DFT results

At the r2SCAN+rVV10 level, the reaction O-H* + TiF4 → O-TiF3* + HF (first ligand exchange) on (101) surface of α-cristobalite SiO₂ with 4.9 Q³ silanols per nm² (simulation box cross-sectional area: 1.63 nm2) shows a ΔZPE‡ relative to the adsorbed pre-reaction complex of -0.07 eV, a zero-point energy correction to the transition-state energy relative to the separated reactants of -0.03 eV, a zero-point energy correction to the adsorption energy before reaction of 0.05 eV and a zero-point energy correction to the reaction energy (separated reactants to separated products) of -0.07 eV.